Simulation summary

Within r2SCAN+rVV10, a RbAgSe2(401) slab (space group P4/mbm) is found to have a γ_surf of 0.37 J/m^2.
Within r2SCAN, SrSnBi2 (space group P4/mmm) is found to have a ΔHf of -0.42 eV per atom.
LaVO4 (space group I41/amd) (temperature: 300) was studied in Boltzmann equation in PET-MAD, on a structure that the potential relaxed and DFT didn't, where its wave-like tunneling fraction of κL at 300 K from the Boltzmann transport equation with a machine learning potential equals 4.48 %, its 4-phonon scattering normalised by total scattering for heat-transporting modes at 300 K (phonon Boltzmann equation, MLFF) equals 11.3 %, its thermal-conductivity-weighted median phonon mean free path at 300 K from the BTE with a machine-learning interatomic potential equals 30.9 nm, its 300 K lattice thermal conductivity (LTC) along a from the Peierls–Boltzmann equation using a machine-learned potential equals 5.79 W m-1 K-1, its MLIP-BTE κl ∥ b at 300 K equals 5.79 W m-1 K-1 and its κL,c(300 K) from MLIP + phonon BTE equals 9.97 W m-1 K-1.
Within r2SCAN, TlAlO3 (space group P6_3/mmc) is found to have a V/N of 11.6 Å^3/atom.
Cd4Sb3As (space group P21) (temperature: 600, bands: hse06, carriers: electrons, doping: 19) was studied in perturbation theory (r2SCAN), where its ε∞ (AMSET input) equals 20.2.
Within r2SCAN, Hf2Rh5PtB (space group Cm) is found to have a magnetization M of 0.00 μB/atom.
Within r2SCAN, CaGeO3 perovskite (space group Pnma) (temperature: 300, grain: 20) is found to have a lattice thermal conductivity along the c axis at 300 K (BTE, r2SCAN) of 9.56 W m-1 K-1.
SnGeTe2 (space group R3m) (temperature: 300) was studied in r2SCAN+rVV10, where its phonon thermal conductivity κph in the direction where it is highest, from the Boltzmann equation with r2SCAN at 300 K equals 1.96 W m-1 K-1, its average lattice thermal conductivity κL at 300 K without isotope scattering (Boltzmann transport equation, r2SCAN) equals 1.79 W m-1 K-1, its four-phonon contribution to the total scattering rate of heat-carrying phonons at 300 K (BTE, r2SCAN) equals 17.0 %, its phonon MFP at 50% of cumulative κL at 300 K from the Boltzmann transport equation with r2SCAN equals 7.1 nm, its r2SCAN phonon thermal conductivity in the a direction at 300 K from Boltzmann transport theory equals 1.96 W m-1 K-1 and its lattice thermal cond. κ_latt ∥ b (T = 300 K, r2SCAN, Boltzmann eq.) equals 1.96 W m-1 K-1.
YMg3Si4 (space group Amm2) was studied in r2SCAN, where its ΔHf equals -0.17 eV per atom.
MgTe8 (space group C2) (temperature: 600, bands: hse06, carriers: holes, doping: 19) was studied in r2SCAN's bands fitted to HSE06's (with spin-orbit coupling), where its input bandgap (HSE06+SOC) equals 0.85 eV.
Within anisotropic Eliashberg theory in r2SCAN, PdBe2 (space group I4/mmm) (spin-orbit: if heavy) is found to have a Tc (anisotropic Eliashberg, r2SCAN, any SOC correction included) of 2.9 K.
CaPrMgFeO6 (space group P21) was studied in r2SCAN (remark: 4f moments left out), where its magnetization M equals 0.00 μB/atom.